Calculated properties

## Cu Σ11(332) grain boundary with O at interstitial site 1
r²SCAN results
segregation energy per defect: -1.01 eV
boundary energy: 0.251 J/m²
excess volume: 0.326 Å
specific resistance: 0.4898 fΩ m²